Compound, Symmetry, Case, Method, Remark, Result, expt.
VGa, No. 11, -, DFT (r2SCAN), "doubtful: the cells may differ in a second way, such as a distortion that only some of them made, so their differences needn't come from the stated change", highest Gamma-point phonon wavenumber of the calculated cell 316.2 cm^-1, -
B3 BeTe, -, uniaxial [001] strain of -0.5%, DD-RSH-CAM, -, computed electronic band gap 2.82 eV, unstrained BeTe (F-43m): band gap = 2.8 eV (indirect)
Cd3HgZn2Te6, No. 8, (100) plane strained biaxially by +1%, DFT (r2SCAN), -, mean atomic volume 33.1 Å3/atom, -
In2SiGeO6, No. 157, -, DFT (r2SCAN), -, harmonic mean of the directional hole effective masses 0.962 m_e; highest Gamma-point phonon wavenumber of the calculated cell 848.9 cm^-1; mixing enthalpy with respect to P-31m InGeO3 and P-31m InSiO3 -13.69 meV atom⁻¹, -
Cu6Si2N, Fm-3m, -, DFT (PBEsol), -, formation energy per atom 0.21 eV per atom, -
HgCN2, No. 166, -, hybrid DFT (HSE06), -, computed minimum direct band gap 2.204 eV, -
Sr2Sc2O5, C2/m, -, PET-OMat-S (machine-learned potential), -, bulk modulus B0 117 GPa, -
cubic WO3, -, -, DD-PBE0, -, computed minimum direct band gap 2.591 eV, "WO3 (P21/c): smallest direct gap = 3.5 eV (direct optical gap, photoelectrochemical)"